crystal; system; method; remark; E_pot relative to the resting slab plus the isolated projectile [eV]
bare Pt(111); one impact of a neutral 6.8 eV Xe atom, incident at 30° from the normal, on a line that passes 0.97 Å from Pt at the top and 1.60 Å from Pt at the top, slab at 0 K, at the moment of the greatest force on the projectile; r2SCAN; "not checked against measurements; one trajectory, not a mean"; 3.68